[r2SCAN+rVV10] Al2Se2S [No. 12]: bandgap pressure coefficient α_P = -64.1 meV/GPa, calculated V(dE_g/dV) = 1.77 eV, calculated volume deformation potential of the minimum direct band gap = 1.46 eV, bulk modulus = 27.6 GPa
[r2SCAN+rVV10] BiO(NO3) [No. 39]: number of 6s electrons per bismuth atom in filled states = 1.8, DOS-weighted average of E − E_VBM over occupied Bi 6s states = -7.93 eV, number of 6p electrons per bismuth atom in filled states = 1.3, DOS-weighted average of E − E_VBM over occupied Bi 6p states = -3.58 eV, number of 2p electrons per nitrogen atom in filled states = 1.8, DOS-weighted average of E − E_VBM over occupied N 2p states = -7.78 eV
[DFT-r2SCAN] TmFe4B [No. 191]: real part of the dielectric constant at a wavelength of 633 nm = -3.3, imaginary permittivity ε″ at 633 nm = 23
[DFT-r2SCAN] Ag3SeF [P21/c]: electron effective mass along the b axis = 0.19 m_0, electron effective mass along a direction 9° from [100] = 0.20 m_0, m_e* at 9° from the ab-plane normal = 1.5 m_0
[r2SCAN+U] FeRh2IrO8 [No. 65]: DOS at E_F with SOC = 0.40 per eV per atom
[r2SCAN+rVV10] K2SiAs2 [No. 72]: electron density-of-states effective mass = 1.5 m_0, conduction band effective density of states N_c at 300 K = 4.5e+19 per cm³, energy separation to the next conduction band = 0.17 eV, effective hole mass = 1.0 m_0, hole DOS effective mass = 1.6 m_0, N_v at 300 K = 5e+19 per cm³
[DFT-r2SCAN] NaSr2TcH6 [Fm-3m]: energy above the convex hull = 0.0 meV atom⁻¹, cohesive energy per atom = 3.03 eV atom⁻¹, ρ_calc = 4.17 g/cc
[DFT-r2SCAN] LaFeCoAs2 [I-4m2]: electric field gradient V_zz at Co = 3.56 ×10²¹ V/m², electric field gradient asymmetry η at the cobalt nucleus = 0.90, absolute value of eQV_zz/h at the cobalt nucleus = 36.2 MHz, Co NQR frequency ν_NQR (highest line) = 7.07 MHz, electric field gradient V_zz at As = 4.13 ×10²¹ V/m², electric field gradient asymmetry η at the arsenic nucleus = 0.67
[DFT-r2SCAN] Mn2CrSe3S [No. 8]: elastic stiffness constant C44 = 29.0 GPa, elastic stiffness constant C55 = 27.0 GPa, elastic stiffness constant C66 = 28.9 GPa, elastic stiffness constant C15 = -3.3 GPa, elastic stiffness constant C25 = -5.4 GPa, elastic stiffness constant C35 = -7.8 GPa
[DFT-r2SCAN] Hf2Pd3Pt3 [No. 47]: interband contribution to ε_2 at 3 eV = 30, interband contribution to ε_2 at 5 eV = 9.6
[DFT-r2SCAN] SrOsO3 [No. 12]: avg. Bader vol. (Sr) = 16.9 Å³, avg. Bader vol. (Os) = 14.5 Å³, avg. Bader vol. (O) = 15.0 Å³
[DFT-r2SCAN] HfTiAs2 [P-3m1]: volume-normalized absorption cross section of a small nanosphere in water (400–700 nm) = 15 μm²/μm³, volume-normalized absorption cross section of a small nanosphere in water (700–1350 nm) = 7.4 μm²/μm³